Calculated properties

Nickel in an interstitial position in α-gallium(III) oxide (charge +2, 2 unpaired electrons, no free-carrier scattering, 1e20 defects/cm³) was studied in r²SCAN + T-matrix and Boltzmann transport (remark: this method missed its lab check on dopants that give free carriers; the defect's scattering is probably a little low; leaves out scattering by the defect's spin or reorientation), where its κL (⊥ c, 300 K) equals 13.1 W/(m·K) and its κph(300 K) along c equals 13.9 W/(m·K).
Substitutional barium in cubic diamond (carbon) (charge -2, no free-carrier scattering, 1e20 defects/cm³) was studied in r²SCAN + T-matrix and Boltzmann transport (remark: this method missed its lab check on dopants that give free carriers), where its phonon thermal conductivity kph at 300 K for a Casimir length of 20 nm equals 57.0 W/(m·K), its phonon thermal conductivity kph at 300 K for a Casimir length of 100 nm equals 141 W/(m·K) and its phonon thermal conductivity kph at 300 K for a Casimir length of 1000 nm equals 244 W/(m·K).
Within HSE06 (partly with r²SCAN force constants) + T-matrix and Boltzmann transport, interstitial Au in wurtzite AlN [P63mc] (charge +1, no free-carrier scattering, averaged over directions) (remark: the same calculation in r2SCAN missed its lab check on dopants that give free carriers; the defect's scattering is probably a little low; rough, as an atom is too loosely held to be harmonic) is found to have a κL at 300 K with 1 × 10¹⁷ defects/cm³ of 337 W/(m·K), a phonon heat conductivity for 1 × 10¹⁸ defects per cubic centimetre at 300 K of 318 W/(m·K), a 300 K lattice thermal conductivity at a defect density of 1E19 cm-3 of 233 W/(m·K) and a κL at 300 K with 1 × 10²⁰ defects/cm³ of 86.1 W/(m·K).
Within HSE06 (partly with r²SCAN force constants) + T-matrix and Boltzmann transport, indium replacing zinc in zinc telluride (ZnTe) (charge +1, no free-carrier scattering, 1e20 defects/cm³) (remark: the same calculation in r2SCAN missed its lab check on dopants that give free carriers; the defect's scattering is probably a little low; the change in the bonds probably reaches beyond the atoms calculated) is found to have a lattice thermal conductivity at 300 K with defect scattering from force-constant changes only of 17.1 W/(m·K).